Computed values

Formula  System  Method  Remark  Result
an isolated pair of neutral Ga and Lu atoms  lowest electronic state found, relative to the separate atoms  scalar-relativistic Hartree-Fock  not checked against measurements  pair potential V(r) at r = 0.8 Å 438.7 eV; pair potential V(r) at r = 0.9 Å 266.1 eV; pair potential V(r) at r = 1 Å 168.0 eV; pair potential V(r) at r = 1.1 Å 108.4 eV; pair potential V(r) at r = 1.2 Å 71.06 eV; pair potential V(r) at r = 1.3 Å 47.20 eV
two-atom system of uncharged Mn and Lu in free space  lowest-energy electronic solution found, vs. two non-interacting atoms  scalar-relativistic MP2  not checked against measurements  pair potential V(r) at r = 0.3 Å 9795.9 eV; pair potential V(r) at r = 0.35 Å 6506.5 eV; pair potential V(r) at r = 0.4 Å 4401.1 eV; pair potential V(r) at r = 0.8 Å 353.1 eV; pair potential V(r) at r = 0.9 Å 198.9 eV; pair potential V(r) at r = 1 Å 114.3 eV
two-atom system of uncharged Ga and As in free space  lowest-energy electronic solution found, vs. two non-interacting atoms  scalar-relativistic LDA  not checked against measurements  pair potential V(r) at r = 0.25 Å 10375.0 eV; pair potential V(r) at r = 0.3 Å 6829.9 eV; pair potential V(r) at r = 0.35 Å 4500.2 eV; pair potential V(r) at r = 0.4 Å 3090.5 eV; pair potential V(r) at r = 0.45 Å 2213.0 eV; pair potential V(r) at r = 0.5 Å 1612.9 eV
two-atom system of uncharged Ca and In in free space  lowest-energy electronic solution found, vs. two non-interacting atoms  scalar-relativistic Hartree-Fock  not checked against measurements  pair potential V(r) at r = 0.25 Å 10149.2 eV; pair potential V(r) at r = 0.3 Å 6713.4 eV; pair potential V(r) at r = 0.35 Å 4524.8 eV; pair potential V(r) at r = 0.4 Å 3179.2 eV; pair potential V(r) at r = 0.45 Å 2308.9 eV; pair potential V(r) at r = 0.5 Å 1723.6 eV
an isolated pair of neutral K and Cr atoms  lowest electronic state found, relative to the separate atoms  scalar-relativistic CCSD(T)  not checked against measurements; less sure, as one determinant describes the pair poorly  pair potential V(r) at r = 2 Å 1.790 eV; pair potential V(r) at r = 2.2 Å 0.700 eV; pair potential V(r) at r = 2.4 Å 0.043 eV; pair potential V(r) at r = 2.6 Å -0.361 eV; pair potential V(r) at r = 2.8 Å -0.595 eV
two-atom system of uncharged Al and Mn in free space  lowest-energy electronic solution found, vs. two non-interacting atoms  scalar-relativistic MP2  not checked against measurements  pair potential V(r) at r = 1.2 Å 24.42 eV; pair potential V(r) at r = 1.3 Å 15.96 eV; pair potential V(r) at r = 1.4 Å 10.53 eV; pair potential V(r) at r = 1.5 Å 8.634 eV; pair potential V(r) at r = 1.6 Å 6.268 eV; pair potential V(r) at r = 1.8 Å 3.322 eV
two-atom system of uncharged Ca and Re in free space  lowest-energy electronic solution found, vs. two non-interacting atoms  scalar-relativistic r2SCAN  not checked against measurements; lacks spin-orbit coupling, which matters here  pair potential V(r) at r = 1 Å 138.4 eV; pair potential V(r) at r = 1.1 Å 86.94 eV; pair potential V(r) at r = 1.2 Å 55.25 eV; pair potential V(r) at r = 1.3 Å 34.73 eV; pair potential V(r) at r = 1.4 Å 21.37 eV; pair potential V(r) at r = 1.5 Å 12.92 eV
two-atom system of uncharged Cl and Sr in free space  lowest-energy electronic solution found, vs. two non-interacting atoms  scalar-relativistic MP2  not checked against measurements  pair potential V(r) at r = 2.2 Å -3.253 eV
two-atom system of uncharged Y and Re in free space  lowest-energy electronic solution found, vs. two non-interacting atoms  scalar-relativistic CCSD(T)  not checked against measurements; lacks spin-orbit coupling, which matters here  pair potential V(r) at r = 1.1 Å 138.2 eV; pair potential V(r) at r = 1.2 Å 85.26 eV; pair potential V(r) at r = 1.3 Å 52.22 eV; pair potential V(r) at r = 1.4 Å 31.36 eV; pair potential V(r) at r = 1.5 Å 18.24 eV; pair potential V(r) at r = 1.6 Å 10.16 eV
an isolated pair of neutral H and Zr atoms  lowest electronic state found, relative to the separate atoms  scalar-relativistic CCSD(T)  not checked against measurements  pair potential V(r) at r = 0.6 Å 64.67 eV; pair potential V(r) at r = 0.7 Å 38.41 eV; pair potential V(r) at r = 0.8 Å 23.21 eV; pair potential V(r) at r = 0.9 Å 14.04 eV; pair potential V(r) at r = 1 Å 8.239 eV; pair potential V(r) at r = 1.1 Å 4.441 eV
two-atom system of uncharged K and I in free space  lowest-energy electronic solution found, vs. two non-interacting atoms  scalar-relativistic CCSD(T)  not checked against measurements  pair potential V(r) at r = 0.9 Å 268.8 eV; pair potential V(r) at r = 1 Å 186.3 eV; pair potential V(r) at r = 1.1 Å 130.4 eV; pair potential V(r) at r = 1.2 Å 91.11 eV; pair potential V(r) at r = 1.3 Å 63.24 eV; pair potential V(r) at r = 1.4 Å 44.28 eV
two-atom system of uncharged Cd and W in free space  lowest-energy electronic solution found, vs. two non-interacting atoms  scalar-relativistic PBE0  not checked against measurements  pair potential V(r) at r = 0.9 Å 423.1 eV; pair potential V(r) at r = 1 Å 262.8 eV
an isolated pair of neutral As and Rh atoms  lowest electronic state found, relative to the separate atoms  scalar-relativistic r2SCAN  not checked against measurements  pair potential V(r) at r = 0.7 Å 683.9 eV; pair potential V(r) at r = 0.8 Å 419.7 eV; pair potential V(r) at r = 0.9 Å 263.3 eV; pair potential V(r) at r = 1 Å 165.2 eV; pair potential V(r) at r = 1.1 Å 102.0 eV; pair potential V(r) at r = 1.2 Å 61.94 eV
an isolated pair of neutral Cs atoms  lowest electronic state found, relative to the separate atoms  scalar-relativistic Hartree-Fock  not checked against measurements  pair potential V(r) at r = 2.4 Å 6.810 eV; pair potential V(r) at r = 2.6 Å 4.214 eV; pair potential V(r) at r = 2.8 Å 2.721 eV; pair potential V(r) at r = 3 Å 1.816 eV; pair potential V(r) at r = 3.25 Å 1.162 eV; pair potential V(r) at r = 3.5 Å 0.777 eV
two-atom system of uncharged Co and Ru in free space  lowest-energy electronic solution found, vs. two non-interacting atoms  scalar-relativistic CCSD(T)  not checked against measurements; less sure, as one determinant describes the pair poorly  pair potential V(r) at r = 0.9 Å 177.4 eV; pair potential V(r) at r = 1 Å 105.1 eV; pair potential V(r) at r = 1.4 Å 11.45 eV; pair potential V(r) at r = 1.6 Å 2.635 eV; pair potential V(r) at r = 1.8 Å -0.820 eV; pair potential V(r) at r = 2 Å -1.943 eV
two-atom system of uncharged Si and Os in free space  lowest-energy electronic solution found, vs. two non-interacting atoms  scalar-relativistic CCSD(T)  not checked against measurements; lacks spin-orbit coupling, which matters here  pair potential V(r) at r = 1.5 Å 8.600 eV; pair potential V(r) at r = 1.6 Å 3.513 eV; pair potential V(r) at r = 1.8 Å -2.198 eV; pair potential V(r) at r = 2 Å -4.001 eV